crystal & system & method & remark & result \\
\hline
trigonal MgAl2C2 (0001) on a tetragonal RbAgO (100) substrate & - & r2SCAN+rVV10 & - & separation work 0.63 J/m²; shortest interatomic distance across the interface 1.80 Å; interface dipole 2.17 eV \\
amorphous Al0.6Ta0.4O1.9 gate dielectric on 1L WSe2 & - & r2SCAN meta-GGA & a learned potential made the glass; this method failed its lab check & dielectric layer mass density 4.990 g cm⁻³; high-frequency dielectric constant of the insulator 3.123 \\
tetragonal AlInAs2 (100) [zincblende (110)]/orthorhombic ZrO2 (110) & - & r2SCAN+rVV10 with HSE06 band edges & - & valence-band edge of the film above that of the substrate 3.42 eV; conduction-band edge of the film above that of the substrate -0.68 eV \\
orthorhombic CaAg (001) on a hexagonal CaTa4O11 (11-20) substrate & - & r2SCAN+rVV10 with HSE06 band edges & this method failed a lab check: a barrier's change between two metals on one substrate & n-type Schottky barrier height 0.69 eV; p-type Schottky barrier height 4.26 eV \\
Ru (0001)/rock salt-structured NaF (110) interface & - & r2SCAN+rVV10 with HSE06 band edges & - & n-type Schottky barrier height 3.83 eV \\
Rh (111)/rhombohedral perovskite-structured LaAlO3 (10−14) interface & - & r2SCAN+rVV10 & - & interface spacing 1.96 Å \\
tetragonal HfSiS (001) on a cubic ZnS (100) substrate & - & r2SCAN+rVV10 with HSE06 band edges & this method failed a lab check: a barrier's change between two metals on one substrate & n-type Schottky barrier height 2.57 eV; p-type Schottky barrier height 0.83 eV \\
VIr deposited on ZnO (10-10) & - & r2SCAN meta-GGA & - & interface energy E_int 1.36 J/m² \\
cubic HfO2 (111) on a tetragonal Sr3SiO5 (101) substrate & - & r2SCAN+rVV10 & - & separation work 1.77 J/m²; shortest interatomic distance across the interface 1.97 Å; interface dipole 1.39 eV \\
PdGe deposited on AlN (10-10) & - & r2SCAN meta-GGA & - & interface energy E_int 2.17 J/m² \\
P63/mcm Ti5Si3(0001) on R-3m Th3N4(0001) & - & r2SCAN+rVV10 & - & shortest interatomic distance across the interface 1.89 Å; interface dipole -0.07 eV \\
germanium sitting on aluminum or gallium sites where the Al0.25Ga0.75N layer meets the underlying GaN(0001) & 2.85·10¹⁴ at./cm² & r2SCAN meta-GGA & - & energy for Ga-site substitution in the GaN interior with respect to the main interfacial site -0.04 eV; ΔE vs. main interface site (replacing Ga, GaN atomic layer 5) -0.02 eV; relative energy (substituting for Ga in atomic layer 3 of GaN, vs. main interface site) 0.00 eV; energy change on moving the impurity from the main interface site to the Ga site in the first atomic layer of GaN 0.02 eV; E(Al site, 2nd Al0.25Ga0.75N atomic layer) − E(main interface site) 0.02 eV; energy for Ga-site substitution in the Al0.25Ga0.75N interior with respect to the main interfacial site 0.15 eV \\